Computed values

When Sr2ZrPbO6 (space group P21/c) is calculated with DFT-LDA (remark: doubtful: it includes the strain energy of another functional's geometry), the mixing enthalpy with respect to Pnma SrZrO3 and Pnma SrPbO3 is -0.763 meV per atom.